Calculated properties

With HISS, we obtain for a C–vacancy defect pair (CAl–VO) in alpha-Al₂O₃ (net spin 0 μB at charge +1 and 1 μB at charge 0, in a metastable form at charge +1) (remark: it has rearranged away from the named sites; one charge is never the lowest (negative U); this method missed its lab check) a trap level Et − Ev (+/0) of 4.57 eV and a trap depth Ec − Et (+/0) of 4.88 eV.
With DFT (r2SCAN), we obtain for an extra Bi atom in hydrogenated amorphous silicon nitride (SiN:H) with 20% H (mean over cells' lowest sites) (remark: not checked against measurements; the glass is a bond-switching model; the guest binds to a flaw of the glass in some cells) a trap level Et − Ev (3+/2+) of 0.41 eV, a trap level Et − Ev (2+/+) of 0.95 eV, a trap level Et − Ev (+/0) of 1.53 eV and a trap level Et − Ev (0/-) of 2.21 eV.
With DD-RSH-CAM, we obtain for an interstitial Pt atom (Ptᵢ) in bromellite (BeO) (remark: a lower state may be missing; spin-orbit coupling matters here, and is left out; less sure for a partly filled d or f shell; the host's gap may be too wide; this method missed its lab check) a trap level Et − Ev (4+/3+) of 3.12 eV, a trap depth Ec − Et (4+/3+) of 8.54 eV, a trap level Et − Ev (3+/2+) of 3.67 eV, a trap depth Ec − Et (3+/2+) of 7.99 eV, a trap level Et − Ev (2+/+) of 4.00 eV and a trap depth Ec − Et (2+/+) of 7.66 eV.
With HISS, we obtain for Ta incorporated on the Al sublattice (TaAl) in wurtzite AlN (net spin 1 μB at charge +1 and 2 μB at charge 0) (remark: this method missed its lab check) a trap level Et − Ev (+/0) of 4.51 eV and a trap depth Ec − Et (+/0) of 2.10 eV.
With HSE06 on r2SCAN geometries, we obtain for an added Rh atom in a-SrTiO₃ (mean over cells' lowest sites) (remark: not checked against measurements; a learned potential made the glass) a trap level Et − Ev (3+/2+) of 1.92 eV, a trap level Et − Ev (2+/+) of 2.18 eV and a trap level Et − Ev (+/-) of 3.62 eV.
Calculations on an adatom of H on free-standing monolayer WSe2 (2H) under 2% biaxial compression with r2SCAN+rVV10 (remark: the same atoms are lower as another defect; such values missed their lab check) yield a trap level Et − Ev (+/0) of 0.62 eV, a trap depth Ec − Et (+/0) of 1.14 eV, an ε(+1/0) vs. vacuum of -4.64 eV, a trap level Et − Ev (0/-) of 1.46 eV, a trap depth Ec − Et (0/-) of 0.31 eV and an ε(0/-1) vs. vacuum of -3.81 eV.
With G0W0@r2SCAN + r2SCAN relaxation energies, we obtain for an interstitial N atom (Nᵢ) in Ga₃AlP₄ (P4̄3m, #215) (an ordered alloy) (remark: a lower state may be missing; not converged with the cell's size; not checked against measurements) a trap level Et − Ev (+/0) of 0.48 eV and a trap level Et − Ev (0/-) of 1.36 eV.
Calculations on a Be–Be defect pair (BeSi–BeSi) in 4H-SiC (in its lowest form at each charge) with HSEsol (remark: not checked against measurements) yield a trap level Et − Ev (0/-) of 0.31 eV, a pressure coefficient of the (0/-1) transition level relative to the valence band maximum of 2 meV/GPa and a pressure dependence of the (0/-1) level depth below EC, d(EC − ET)/dP of 1 meV/GPa.